orthorhombic Cs2CuNbSe4 (cesium copper niobium selenide) (Fddd, #70) was studied in HSEsol, where its theoretical largest spacing between adjacent energy levels near the Fermi level equals 2.530 eV and its theoretical gap between the highest occupied and lowest unoccupied levels equals 2.530 eV.
Within PBE, tetragonal HfZrTi2O8 (hafnium zirconium titanium oxide) (I-4m2, #119) is found to have a density of 5.487 g/cm³, an average nearest-neighbor distance of 1.862 Å, a cell parameter a of 6.823 Å, a unit cell dimension c of 6.416 Å and a mean bond length at the Ti site for 4-fold coordination of 1.811 Å.
Within PBE, a free-standing 2D crystal of Hf2Zr2SeS3Te4 is found to have an electron work function of 4.90 eV.
Within PET-OMat-S (machine-learned potential), monoclinic Pd3Ir2PtGe3 (palladium iridium platinum germanide) (Pm, #6) is found to have a B0 of 177 GPa.
The (110) face of tetragonal ScInN2 (scandium indium nitride) (P4/mmm, #123) (film thickness 4.5 Å) was studied in r²SCAN, where its valence band maximum below the vacuum level equals 3.86 eV.
A Sb-on-Te substitution (site 1 of 5) in trigonal ScGe2InTe5 (P3m1, #156) (5% Sb doping) was studied in rev-vdW-DF2 (remark: doubtful: the average over energy may be far from the value at the Fermi level itself, and can even change the other way), where its density of states N(E) averaged over approximately EF ± 0.4 eV equals 0.364 states/eV per atom.
A free-standing 2D crystal of rhombohedral BiSbSTe2 (R3m, #160) (2-layer) was studied in PBE0@PBE, where its theoretical bandgap equals 1.39 eV.
Within PET-OMAD-S+D3(BJ) (machine-learned potential), orthorhombic CdMgZn2Se2Te2 (Cmm2, #35) is found to have a transverse sound velocity vt of the polycrystalline aggregate of 1.817 km s⁻¹ and a θD^el of 203.6 K.
Within PBEsol, the neutral O self-interstitial in tetragonal SrAu2O4 (strontium gold oxide) (I4_1/a, #88) (supercell of 28 atoms) is found to have a maximum atomic displacement in the host lattice of 0.696 Å.
Within r²SCAN, orthorhombic La2Pd4As3P (Amm2, #38) is found to have a heat of formation of -1.02 eV/atom.
Within PBEsol, cubic intermetallic Li3Cd (Fm-3m, #225) is found to have a heat of formation of -0.17 eV/atom.
monoclinic AlIn3Ga2P2Sb4 (C2, #5) was studied in r²SCAN, where its frequency of the highest optical mode at Γ in the computed cell equals 364.3 cm^-1 and its excess enthalpy over a mechanical mixture of I-4m2 In2GaPSb2 and I-4m2 Al2GaPSb2 equals 0.098 meV atom⁻¹.